{"compound": "gaseous Ni(CO)2(PMe3)⁺", "system": "doublet, cation of: dicarbonyl(trimethylphosphine)nickel", "method": "ωB97X-D3(BJ)", "zero-point energy [eV]": 3.560}
{"compound": "wurtzite AlN with 12.5% B on the cation sublattice", "system": "zero pressure, single Al42B6N48 SQS realization, uniform (no nucleation or domain walls) switching through the layered hexagonal structure", "method": "PBEsol", "half the switched polarization along c [μC/cm2]": 140.4}
{"compound": "Si2W", "space_group": "I4/mmm", "system": "C11b, [100](001) shear, all other σij = 0", "method": "r2SCAN", "remark": "past the first instability in r2SCAN", "Cauchy shear stress at 24.5% shear strain [GPa]": 41.0, "Cauchy shear stress at 26.2% shear strain [GPa]": 40.1, "Cauchy shear stress at 28% shear strain [GPa]": 36.1}
{"compound": "hafnon (HfO4Si)", "system": "vacant O site next to a vacant Si site (Vac_O–Vac_Si), charge -1, spin 1/2, about C1 symmetry, nucleus: O with 2 Hf at 2.05 to 2.13 Å and 1 O at 2.22 Å, with the most spin", "method": "HSE06", "remark": "this charge is never the stable one", "l = 1 component of the spin population in the atom's PAW sphere [electrons]": 0.704}
{"compound": "clean, distorted cubic TaN(100) surface", "system": "surface Ta atom (bonded to H and 4 N, and to Si of the adsorbate; 0.5 Å below the adsorbate-free surface's top heavy atom; one of 2 alike) beside reacted trisilylamine (split into SiH2 (on N and Ta), 3 × H (on Ta) and H4NSi2 (on N and Ta)), adsorption density 0.65 nm⁻²", "method": "r2SCAN ΔSCF on r2SCAN+rVV10 geometries", "remark": "its lab check passed, but had no case like this; the thin slab distorts; the surface is metastable, as it has a lower form; the slab is probably too thin, so it may be 0.4 eV off; its calibration, in a metal, may not carry over; other products may be lower", "Fermi-referenced Ta 4f7/2 XPS binding energy calibrated to a single measured peak [eV]": 23.26}
{"compound": "gas-phase ligand-exchange reaction WF6 + Si2H6 → WHF5 + SiH3SiH2F", "method": "r2SCAN-D4//ωB97X-D3(BJ)", "remark": "not checked against measurements", "activation enthalpy at 298 K relative to the separated reactants on the singlet surface [kJ mol⁻¹]": 108.2}
{"compound": "Rh(100) slab, initially bare, with O surface coverage of 7.0 atoms per square nanometre", "system": "removal of one surface atom as RhO2(g), simulation cell with a 1.15 nm² cross-section parallel to the surface", "method": "r2SCAN+rVV10", "remark": "not checked against measurements; an upper bound; its electronic state is in doubt", "E_rem, lowest value among the sites found, any ligands sourced from the surface [eV]": 6.90}
{"compound": "gas-phase dissociation Hf(NMe2)3(OH) → Hf(NMe2)3 + OH", "method": "B2GP-PLYP-D3(BJ)//ωB97X-D3(BJ)", "remark": "not checked against measurements", "bond dissociation energy D_0 [eV]": 5.82}
{"compound": "otherwise clean GaAs(001)-c(4×4)α", "system": "reaction H2(g) + CH3* → H* + CH4(g) (exchange with a surface group; the molecule's H atom bonds to the surface group's C atom, and the rest of the molecule stays on the surface) at a surface Ga atom, a neighbouring As bears H, the dimer is the middle one of its block, 1.28 nm² cell", "method": "rev-vdW-DF2//r2SCAN+rVV10", "remark": "not checked against measurements", "pre-reaction adsorption energy, negative when bound [eV]": -0.06, "reaction energy from separated reactants to separated products [eV]": -0.26, "reaction energy to the adsorbed product state, referenced to the separated reactants, before desorption [eV]": -0.40, "desorption energy of the gaseous product [eV]": 0.14}
{"compound": "the reaction MoCp(CO)2* → Mo(CO)2* + (Cp)* on Mo(110)", "method": "rev-vdW-DF2", "remark": "this method missed its lab check; a much lower path may exist; DFT didn't follow the whole path", "ETS − EIS, with the adsorbed reactant as initial state [eV]": 1.70}
{"compound": "InGaZnO4 with an amorphous structure", "system": "O atom (neighbours Zn at 1.95 Å (which has 5 O), In at 2.10 Å (6 O), In at 2.10 Å (5 O); H at 2.25 Å; 2.25 Å from the defect) at an O vacancy holding one H (charge -1; as H on metal; the missing O was bonded to 3 In and 1 Zn; nearest metals Zn at 1.6 Å, In at 1.9 Å, In at 2.4 Å, In at 2.4 Å and Ga at 3.5 Å)", "method": "r2SCAN", "remark": "not checked against measurements; a learned potential made the glass; metals trap two of the electrons, and in HSE06 such forms are almost never as stable as charge +1; without the cell's charged background, about 0.2 eV higher per unit of positive charge; with the core hole its sign may differ", "initial-state O 1s core-level binding energy shift relative to the O average in the defect-free film [eV]": -0.66, "defect-induced initial-state shift in the O 1s binding energy of the same atom [eV]": -0.79}
{"compound": "gaseous NbMe4", "system": "name: tetramethylniobium", "method": "ωB97X-D3(BJ)", "Hirshfeld partial charge on niobium [e]": 0.76, "Hirshfeld partial charge on each Me ligand [e]": -0.19, "Hirshfeld spin population ρ_spin(Nb)": 0.84, "Hirshfeld spin on each CH₃ ligand": 0.04}
{"compound": "coherent epitaxial Al film on Ag(100)", "method": "PBEsol", "remark": "the same calculation in r2SCAN+rVV10 missed its lab check on wetting", "wetting energy per atom for monolayer 1 (relative to unstrained bulk metal, negative if wetting is favorable) [eV]": 0.04, "ΔEf (ML 2) per atom vs. unstrained bulk metal [eV]": -0.17, "ΔEf (ML 3) per atom vs. unstrained bulk metal [eV]": 0.05, "energy per unit area to cover the bare substrate with one monolayer taken from the bulk metal [J/m²]": 0.08, "binding energy per atom of the first monolayer relative to free atoms (positive = bound) [eV]": 3.77, "energy of the substrate-capped first monolayer relative to the uncapped overlayer, per film atom [eV]": -0.35}
{"compound": "methylated amorphous SiO2 with 2.8 Si-CH3/nm² and 1.4 OH/nm² (model of SiOCH)", "system": "reaction MoF6 → MoF5* + F* (opening one of the surface's Si-O bonds), cell footprint 1.45 nm²", "method": "r2SCAN+rVV10", "remark": "one patch of a glass that a learned potential made; the slab may have a lower form", "Bader net atomic charge of the reacting O at the saddle point [e]": -1.56, "Bader net atomic charge of the reacting Si at the saddle point [e]": 3.35, "Bader net atomic charge of the reacting Mo at the saddle point [e]": 3.18, "Bader net atomic charge of the reacting F at the saddle point [e]": -0.71}
{"compound": "asymmetric 51.7° grain boundary (6 -8 5)/(2 0 -1) (Σ25) in fluorite NiSi2", "method": "RPBE", "remark": "not checked against measurements", "GBE [J/m²]": 0.91}
{"compound": "F on O's site in amorphous In2O3", "system": "at an O site originally bonded to In at 2.09 Å, In at 2.10 Å, In at 2.17 Å", "method": "DD-PBE0", "remark": "a learned potential made the glass; not checked against measurements; one site in one model", "reaction energy Er for occupying the vacant O site from ½F2 (charge state going from 0 to +1, electron chemical potential at the CBM, negative if downhill) [eV]": -4.89, "reaction energy Er for occupying the vacant O site from ½F2 (charge state going from +2 to +1, electron chemical potential at the CBM, negative if downhill) [eV]": -4.57}